Calculated properties

zinc-blende InSb (F-43m, cubic), neutral interstitial Li atom, periodic cell with 32 atoms
functional: r²SCAN
greatest distance moved by any host atom: 0.057 angstrom

Mn2Co21B6 (Fm-3m, cubic), neutral Mn-on-Co antisite (14-fold site), periodic cell with 29 atoms
functional: GGA-PBEsol
greatest distance moved by any host atom: 0.042 angstrom

Ni3Zn2O8 (P63mc, hexagonal), neutral Zn interstitial, periodic cell with 26 atoms
functional: r²SCAN
greatest distance moved by any host atom: 0.250 angstrom

TaHf5CN5 (P3m1, trigonal), neutral C interstitial, periodic cell with 36 atoms
functional: r²SCAN
greatest distance moved by any host atom: 0.709 angstrom

In3Cu5O4 (P2, monoclinic), neutral interstitial H atom, periodic cell with 24 atoms
functional: GGA-PBE
greatest distance moved by any host atom: 0.744 angstrom

beta-Sn3N4 (P63/m, hexagonal), neutral interstitial Cu atom, periodic cell with 28 atoms
functional: GGA-PBE
greatest distance moved by any host atom: 0.682 angstrom

ferroelectric orthorhombic HfO2, neutral interstitial H atom, periodic cell with 24 atoms
functional: r²SCAN
greatest distance moved by any host atom: 0.136 angstrom

Ge2SiN4 (I-42d, tetragonal), neutral interstitial Li atom, periodic cell with 28 atoms
functional: GGA-PBE
greatest distance moved by any host atom: 0.224 angstrom

In5Al3P2Sb6 (Pm, monoclinic), neutral interstitial F atom, periodic cell with 32 atoms
functional: GGA-PBEsol
greatest distance moved by any host atom: 0.197 angstrom

Y2TaNbO8 (C2, monoclinic), neutral O vacancy (site 4 of 4), periodic cell with 24 atoms
functional: r²SCAN
greatest distance moved by any host atom: 0.246 angstrom

NbWMoSi6 (Fmm2, orthorhombic), neutral interstitial O atom, periodic cell with 27 atoms
functional: r²SCAN
greatest distance moved by any host atom: 0.385 angstrom

BiSb5Se3Te6 (Cm, monoclinic), neutral interstitial Cu atom, periodic cell with 45 atoms
functional: r2SCAN+D3(BJ)
greatest distance moved by any host atom: 0.114 angstrom

MgZnSe2 (P3m1, trigonal), neutral Mg interstitial, periodic cell with 36 atoms
functional: GGA-PBE
greatest distance moved by any host atom: 0.230 angstrom

Al3BN4 (Cmc21, orthorhombic), neutral interstitial Cu atom, periodic cell with 32 atoms
functional: r²SCAN
greatest distance moved by any host atom: 0.829 angstrom

orthorhombic La2Ti2O7 (Cmc21, orthorhombic), neutral O vacancy (site 1 of 7), periodic cell with 44 atoms
functional: GGA-PBEsol
greatest distance moved by any host atom: 0.727 angstrom

BaPbZr2O6 (Amm2, orthorhombic), neutral Ba interstitial, periodic cell with 30 atoms
functional: GGA-PBEsol
greatest distance moved by any host atom: 3.257 angstrom

GeSi2C2Sn (P3m1, trigonal), neutral interstitial H atom, periodic cell with 24 atoms
functional: GGA-PBEsol
greatest distance moved by any host atom: 0.217 angstrom

CrB-type NiB, neutral interstitial N atom, periodic cell with 24 atoms
functional: GGA-PBEsol
greatest distance moved by any host atom: 0.617 angstrom

NaSnP (P63mc), neutral P interstitial, 24-atom cell
functional: r²SCAN
greatest distance moved by any host atom: 0.396 angstrom

TiSnS3Se (P3m1, trigonal), neutral Sn interstitial, periodic cell with 24 atoms
functional: PBE+D3(BJ)
remark: doubtful: the cells may differ in a second way, such as a distortion that only some of them made, so their differences needn't come from the stated change
greatest distance moved by any host atom: 1.227 angstrom

NbWTe4 (P-6m2), neutral Li interstitial, 24-atom cell
functional: rev-vdW-DF2
greatest distance moved by any host atom: 0.154 angstrom

ScIn3O6 (R3), neutral In interstitial, 30-atom cell
functional: GGA-PBE
greatest distance moved by any host atom: 1.879 angstrom

YVO4 (I41/amd, tetragonal), neutral interstitial H atom, periodic cell with 36 atoms
functional: r²SCAN
greatest distance moved by any host atom: 0.434 angstrom

ReNCl4 (I4, tetragonal), neutral interstitial O atom, periodic cell with 24 atoms
functional: rev-vdW-DF2
greatest distance moved by any host atom: 1.028 angstrom

InAlSb2 (P3m1), neutral In interstitial, 36-atom cell
functional: r²SCAN
greatest distance moved by any host atom: 0.115 angstrom

Sn2Pt2SSe7 (P3m1, trigonal), neutral Se interstitial, periodic cell with 36 atoms
functional: PBE+D3(BJ)
greatest distance moved by any host atom: 0.340 angstrom

SnSiO4 (P2), neutral O vacancy (site 1 of 6), 36-atom cell
functional: GGA-PBEsol
greatest distance moved by any host atom: 0.648 angstrom

Sr4CaCl10 (Immm, orthorhombic), neutral Ca interstitial, periodic cell with 30 atoms
functional: GGA-PBEsol
greatest distance moved by any host atom: 0.189 angstrom

beta-Si3N4, neutral Si interstitial, periodic cell with 28 atoms
functional: r²SCAN
greatest distance moved by any host atom: 0.268 angstrom

Na3K2F5 (R-3m, rhombohedral), neutral interstitial H atom, periodic cell with 30 atoms
functional: GGA-PBEsol
greatest distance moved by any host atom: 0.146 angstrom

Na4CuPdF8 (P-1, triclinic), neutral F vacancy (site 3 of 4), periodic cell with 28 atoms
functional: GGA-PBEsol
greatest distance moved by any host atom: 0.756 angstrom

Bi3Sb3Te4Se2 (P3m1), neutral Sb interstitial, 36-atom cell
functional: PBE+D3(BJ)
greatest distance moved by any host atom: 2.623 angstrom